Q: What does ωB97M-V//ωB97X-D3(BJ) give for W(CO)₄⁻ formation by DEA to W(CO)₄(py) with loss of pyridine in the gas phase (py: pyridine) (remark: not checked against measurements)?
A: The thermodynamic energy threshold E_thr at 0 K is -0.13 eV.

Q: What does CCSD(T)//ωB97X-D3(BJ) give for the gas-phase dissociative ionization e⁻ + BMe3(thf) → BMe3⁺ + THF + 2 e⁻ (thf: tetrahydrofuran) (remark: not checked against measurements)?
A: The thermodynamic energy threshold E_thr at 0 K is 10.31 eV.

Task: estimate the PBE0-D3(BJ)//ωB97X-D3(BJ) result for the gas-phase dissociative ionization e⁻ + Zr(OMe)3(OSiMe3) → Zr(OMe)3 + OSiMe3⁺ (rearranged) + 2 e⁻ (remark: not checked against measurements).
Answer: thermodynamic energy threshold E_thr at 0 K 11.55 eV

Q: What does r2SCAN-D4//ωB97X-D3(BJ) give for the gas-phase ion-pair formation e⁻ + IrCp(CO)(thf) → IrCp(CO)⁻ + THF⁺ + e⁻ (thf: tetrahydrofuran) (remark: not checked against measurements)?
A: The thermodynamic energy threshold E_thr at 0 K is 8.37 eV.

Task: estimate the B2GP-PLYP-D3(BJ)//ωB97X-D3(BJ) result for the gas-phase dissociative ionization e⁻ + Sc(OH)(OiPr)2 → Sc(OiPr)2 + OH⁺ + 2 e⁻ (remark: not checked against measurements).
Answer: thermodynamic energy threshold E_thr at 0 K 18.35 eV

Q: What does CCSD(T)//ωB97X-D3(BJ) give for the gas-phase dissociative ionization e⁻ + HiPr-fmd → CH3CHNCHNHCH(CH3)2⁺ + CH3 + 2 e⁻ (parent molecule: N,N'-diisopropylformamidine)?
A: The thermodynamic energy threshold E_thr at 0 K is 8.82 eV.

Q: What does r2SCAN-D4//ωB97X-D3(BJ) give for the gas-phase dissociative ionization e⁻ + AsH(NEt2)2 → AsH(NEt2)⁺ + NEt2 + 2 e⁻ (remark: not checked against measurements)?
A: The thermodynamic energy threshold E_thr at 0 K is 8.52 eV.

Q: What does CCSD(T)//ωB97X-D3(BJ) give for the gas-phase ion-pair formation e⁻ + SnMe3(SMe) → SnMe2(SMe)⁺ + CH3⁻ + e⁻ (remark: not checked against measurements)?
A: The thermodynamic energy threshold E_thr at 0 K is 9.21 eV.